crystal & symmetry & case & theory & remark & surface energy γ [J m⁻²] \\
\hline
CrB-type yttrium monosilicide(001) surface & - & 17.1 Å film & r²SCAN+D3(BJ)-ATM & - & 1.39 \\
SnLa2Se5(100) surface & No. 55 & 4.0 Å film & HSE & doubtful: it includes the strain energy of another functional's geometry & 0.39 \\
NiMnF6(11-20) surface & No. 148 & 9.9 Å film & r²SCAN+rVV10 & doubtful: it includes the strain energy of another functional's geometry & 1.29 \\
SmKS2(11-20) surface & No. 166 & 4.1 Å film & PBEsol+SOC & - & 0.60 \\
Ta7Fe6 & R-3m & (10-11) surface, 8.4 Å film & MACE-MPA-0 (machine-learned potential) & - & 2.74 \\
PdLaP(11-20) surface & No. 194 & 8.5 Å film & HISS & doubtful: it includes the strain energy of another functional's geometry & 1.28 \\
Pt5Cu4 & I4/mmm & (100) surface, 8.1 Å film & HSE & doubtful: it includes the strain energy of another functional's geometry & 1.70 \\
Ca2HfPbO6 & P21/c & (010) surface, 11.6 Å film & MACE-MPA-0 (machine-learned potential) & - & 1.05 \\
Na3H2I(010) surface & No. 71 & 9.4 Å film & HSE & - & 0.21 \\
LaCaBa(100) surface & No. 129 & 9.8 Å film & r²SCAN & - & 0.54 \\
Al3AuRh2Zr3(10-10) surface & No. 189 & 18.8 Å film & HSE & doubtful: it includes the strain energy of another functional's geometry & 2.17 \\
Ti4Mg2CN(11-20) surface & No. 164 & 7.6 Å film & PET-MAD-S 1.6 (machine-learned potential) & - & 2.15 \\
HfGe2BiO8(100) surface & No. 119 & 10.2 Å film & HSE & doubtful: it includes the strain energy of another functional's geometry & 0.70 \\
In2MgSr8(010) surface & No. 71 & 9.6 Å film & r²SCAN+D3(BJ) & - & 0.54 \\
CuEuOSe(100) surface & No. 129 & 7.8 Å film & GGA-PBEsol & - & 0.74 \\
FePdAl2 & P4/mmm & (110) surface, 8.3 Å film & r²SCAN & doubtful: it includes the strain energy of another functional's geometry & 1.86 \\
RbNbCl6 & R-3m & (11-20) surface, 9.6 Å film & r²SCAN & - & 0.04 \\
AlNiPt2Co2(110) surface & No. 99 & 3.8 Å film & GGA-PBEsol & - & 2.28 \\
SnPd3Mg2(10-10) surface & No. 164 & 11.7 Å film & MS0 & doubtful: it includes the strain energy of another functional's geometry & 1.23 \\
Ti2Si(10-10) surface & No. 194 & 11.4 Å film & r²SCAN & - & 2.45 \\
Ga3ZnHf3(001) surface & No. 12 & 12.3 Å film & PET-OMat-S (machine-learned potential) & - & 1.82 \\
Mo2Nb(001) surface & No. 139 & 19.1 Å film & r²SCAN+SOC & - & 3.95 \\
IrV3(110) surface & No. 225 & 8.4 Å film & MACE-MPA-0 (machine-learned potential) & - & 2.55 \\
NiRb2Br4Cl2(101) surface & No. 139 & 5.8 Å film & r²SCAN & - & 0.10 \\
Mo3TaTi2(11-20) surface & No. 156 & 4.5 Å film & SevenNet-l3i5 (machine-learned potential) & - & 1.89 \\
LaPdAs & P63/mmc & (11-20) surface, 4.4 Å film & r²SCAN & - & 1.15 \\
SnCdRb2Cl6(10-10) surface & No. 148 & 6.6 Å film & GGA-PBEsol & - & 0.16 \\
NiHf2C(110) surface & No. 63 & 9.8 Å film & HISS & doubtful: it includes the strain energy of another functional's geometry & 2.83 \\
Ru2CuO6 & P42/mnm & (100) surface, 6.7 Å film & vdW-DF & doubtful: it includes the strain energy of another functional's geometry & 1.10 \\
PdCoCaGe2(100) surface & No. 119 & 8.1 Å film & GGA-PBEsol & - & 1.30 \\
CaIr2GaSi & P4/nmm & (100) surface, 6.2 Å film & LDA & doubtful: it includes the strain energy of another functional's geometry & 1.75 \\
NbScSi(100) surface & No. 139 & 7.7 Å film & r²SCAN & - & 2.01 \\